[r2SCAN ΔSCF on r2SCAN+rVV10 geometries] (0001) face of ruthenium with 25% of its hcp hollows filled by oxygen in a 2×2 superstructure, Br atom (in Br2Si; bonded to Si) of reacted SiBr4 (split into Br2Si (on O and Ru) and 2 × Br (on Ru)), coverage 0.99 per nm² (remark: not checked against measurements; other products may be lower): Br 3d5/2 BE shift (after adding the work function of the surface without adsorbates, reference: Br attached to Si in SiBr4 vapor) = -2.60 eV, initial-state Br 3d5/2 chemical shift referenced to Si-bonded Br in the free SiBr4 molecule, after adding the surface's pre-adsorption work function = -0.50 eV, screening term in ΔE_B(Br 3d5/2) relative to Si-bound Br in SiBr4(g), with the adsorbate-free work function φ added to the Fermi-referenced E_B = -2.10 eV
[PBEsol ΔSCF on r2SCAN+rVV10 geometries] α-cristobalite SiO2(101) with 4.9 single silanols per nm², Br atom (in Br2H2HfN; bonded to Hf; one of 2 alike) of the adsorbed product of the step O-HfBr3* + NH3 → O-HfBr2(NH2)* + HBr (earlier: HfBr4 binds at O-H and loses Br as HBr), coverage 0.61 per nm² (remark: not checked against measurements; the product may have lower forms): Br 3d5/2 core-level shift (CLS) from the line of Br bound to Hf in gas-phase HfBr4 = -1.16 eV
[PBEsol ΔSCF on r2SCAN+rVV10 geometries] uncovered (111) face of copper, Br atom (bonded to 3 Cu of the surface) of reacted SiBr4 (split into Br3Si (on Cu) and Br (on Cu)), coverage 1.14 per nm² (remark: not checked against measurements; other products may be lower): Br 3d5/2 BE shift (after adding the work function of the surface without adsorbates, reference: Br attached to Si in SiBr4 vapor) = -2.80 eV